## SrMgAl4 (space group P6/mmm), +2% uniaxial strain along [11-20], other dimensions held
DFT (r2SCAN) results
mean distance to the nearest neighbour: 2.867 Å
shortest distance from Sr to its first shell of neighbours: 3.465 Å
longest distance from Sr to its first shell of neighbours: 3.656 Å

## Sn2PtS4Se2 (space group C2/m), biaxially strained by +1% in the (100) plane, cell otherwise fixed
r2SCAN+D3(BJ) results
mean distance to the nearest neighbour: 2.488 Å
shortest distance from S to its first shell of neighbours: 2.390 Å
longest distance from S to its first shell of neighbours: 2.603 Å

## Sc3In2GaN6 (space group P3m1), +1.12% shear, axes [1-100] and [0001]
DFT (r2SCAN) results
mean distance to the nearest neighbour: 2.072 Å
shortest distance from In to its first shell of neighbours: 2.137 Å
longest distance from In to its first shell of neighbours: 2.189 Å

## V4CN (space group C2/m), at the lattice parameters of Ta4CN
DFT (r2SCAN) results
mean distance to the nearest neighbour: 2.074 Å
mean distance from the V site to its 3 nearest neighbours: 2.081 Å

## MgSr2Zn (space group Fm-3m), at the lattice parameters of MgLa2Zn
DFT (PBEsol) results
mean distance to the nearest neighbour: 3.283 Å
mean distance from the Sr site to its 8 nearest neighbours: 3.283 Å

## MoB3 (space group R-3m), biaxially strained by +2.4% in the (0001) plane, cell otherwise fixed
DFT (r2SCAN) results
mean distance to the nearest neighbour: 1.913 Å
shortest distance from B to its first shell of neighbours: 1.766 Å
longest distance from B to its first shell of neighbours: 1.782 Å

## CsHS (space group P2_1/m), biaxially strained by +1% in the (010) plane, cell otherwise fixed
DFT (r2SCAN) results
mean distance to the nearest neighbour: 1.979 Å
shortest distance from S to its first shell of neighbours: 1.344 Å
longest distance from S to its first shell of neighbours: 1.344 Å

## CuAuZnPbSe4 (space group I-4), at the lattice parameters of CuAuZnGeSe4
DFT (r2SCAN) results
mean distance to the nearest neighbour: 2.400 Å
mean distance from the Pb site to its 4 nearest neighbours: 2.669 Å

## SrCuGa2Sn (space group Imm2), at the lattice parameters of SrAuGa2Sn
DFT (PBEsol) results
mean distance to the nearest neighbour: 2.713 Å
mean distance from the Cu site to its 5 nearest neighbours: 2.599 Å

## AgNiP (space group F-43m), at the lattice parameters of CuNiP
DFT (r2SCAN) results
mean distance to the nearest neighbour: 2.302 Å
mean distance from the Ag site to its 4 nearest neighbours: 2.302 Å

## CsLiMnTe2 (space group I-4m2), +1.6% biaxial strain in the (001) plane, other dimensions held
hybrid DFT (HSE06) results
remark: not the ground state
mean distance to the nearest neighbour: 3.065 Å
shortest distance from Cs to its first shell of neighbours: 4.082 Å
longest distance from Cs to its first shell of neighbours: 4.082 Å

## Al3PAs2 (space group Imm2), +3% biaxial strain in the (001) plane, other dimensions held
DFT (r2SCAN) results
mean distance to the nearest neighbour: 2.448 Å
shortest distance from P to its first shell of neighbours: 2.419 Å
longest distance from P to its first shell of neighbours: 2.442 Å

## Cs3NaS (space group Pm-3m), at the lattice parameters of Cs3NaSe
hybrid DFT (HSE06) results
mean distance to the nearest neighbour: 3.822 Å
mean distance from the S site to its 6 nearest neighbours: 3.529 Å

## Mn3Pt2 (space group P4/mmm), [100] axis strained by +2%, remaining dimensions unchanged
DFT (PBEsol) results
remark: not the ground state; doubtful
mean distance to the nearest neighbour: 2.622 Å
shortest distance from Pt to its first shell of neighbours: 2.661 Å
longest distance from Pt to its first shell of neighbours: 2.869 Å

## MgNb2O5 (space group Cmcm), at the lattice parameters of MgTi2O5
DFT (r2SCAN) results
mean distance to the nearest neighbour: 1.871 Å
mean distance from the Nb site to its first shell of neighbours: 1.751 Å

## r-BN (space group R3m), [11-20] axis strained by +3%, remaining dimensions unchanged
r2SCAN+rVV10 results
mean distance to the nearest neighbour: 1.452 Å
shortest distance from B to its first shell of neighbours: 1.452 Å
longest distance from B to its first shell of neighbours: 1.474 Å